Simulation summary

Compound & Symmetry & System & Functional & Remark & Surface energy per unit area [J/m²] \\
\hline
IrAsTe(0 0 1) slab & P2$_1$/c, No. 14 & 12.4 Å film & GGA-PBEsol & - & 1.05 \\
ordered Pt$_3$Ge$_{1.5}$Si$_{0.5}$(0 1 0) slab & Amm2, No. 38 & 7.0 Å film & HSE03 & doubtful: it includes the strain energy of another functional's geometry & 1.19 \\
Ca$_4$ZnAl(1 1 0) slab & P4/mmm, No. 123 & 7.8 Å film & HSE & doubtful: it includes the strain energy of another functional's geometry & 0.59 \\
MgPtSn(10$\bar{1}$0) slab & P$\bar{6}$2m, No. 189 & 4.3 Å film & HSE & doubtful: it includes the strain energy of another functional's geometry & 1.07 \\
V2CSn MAX phase & P63/mmc & (11-20) surface, 4.6 Å film & HISS & doubtful: it includes the strain energy of another functional's geometry & 2.07 \\
RbSrSb & P4/nmm & (101) surface, 9.3 Å film & PET-OMat-S+D3(BJ) (machine-learned potential) & - & 0.38 \\
Ga$_2$PBi(1 1 0) slab & I$\bar{4}$2d, No. 122 & 4.2 Å film & HISS & doubtful: it includes the strain energy of another functional's geometry & 0.45 \\
NiAgAl$_2$(1 1 0) slab & P4/mmm, No. 123 & 10.2 Å film & r²SCAN & - & 1.34 \\
L12 Fe$_3$Ni(1 1 1) slab & Pm$\bar{3}$m, No. 221 & 8.0 Å film & PET-OMat-S (machine-learned potential) & - & 2.24 \\
Nb2Pt & I4/mcm & (101) surface, 6.0 Å film & r²SCAN+D3(BJ)-ATM+SOC & doubtful: it includes the strain energy of another functional's geometry & 2.72 \\
K$_2$NaNbSe$_4$(1 0 0) slab & I$\bar{4}$2m, No. 121 & 15.9 Å film & LDA & doubtful: it includes the strain energy of another functional's geometry & 0.25 \\
OsAl(1 1 0) slab & Pm$\bar{3}$m, No. 221 & 10.6 Å film & r²SCAN & - & 2.68 \\
wolframite-type MgMoO$_4$(0 0 1) slab & - & 4.9 Å film & LDA & doubtful: it includes the strain energy of another functional's geometry & 1.13 \\
Ag2In3Bi & Fmm2 & (110) surface, 9.9 Å film & r²SCAN & - & 0.47 \\
AlCu(0 1 0) slab & P2$_1$/m, No. 11 & 10.0 Å film & MS-PBEl & doubtful: it includes the strain energy of another functional's geometry & 1.44 \\
SrScSn(1 0 0) slab & P4/nmm, No. 129 & 9.5 Å film & r²SCAN+SOC & doubtful: it includes the strain energy of another functional's geometry & 0.88 \\
GdCrO$_3$(1 0 0) slab & Pnma, No. 62 & 11.0 Å film & r²SCAN & not the ground state & 1.66 \\
YbAu3 & Pmmn & (001) surface, 5.2 Å film & HSE & doubtful: it includes the strain energy of another functional's geometry & 0.53 \\
Zr4CoPt & P4/mcc & (110) surface, 9.1 Å film & r²SCAN & - & 1.71 \\
WCr(0 0 1) slab & P4/nmm, No. 129 & 18.0 Å film & BLYP & doubtful: it includes the strain energy of another functional's geometry & 3.07 \\
KNa$_2$Sb(1 1 0) slab & Fm$\bar{3}$m, No. 225 & 13.6 Å film & HISS & doubtful: it includes the strain energy of another functional's geometry & 0.41 \\
HgSbAs(11$\bar{2}$0) slab & P3m1, No. 156 & 9.9 Å film & BEEF-vdW & doubtful: it includes the strain energy of another functional's geometry & 0.20 \\
CsCuCoS2 & I-4m2 & (100) surface, 5.7 Å film & r²SCAN & doubtful: it includes the strain energy of another functional's geometry & 0.50 \\
ordered CdS$_{0.6}$Te$_{0.4}$(11$\bar{2}$0) slab & R3m, No. 160 & 6.4 Å film & optPBE-vdW & doubtful: it includes the strain energy of another functional's geometry & 0.37 \\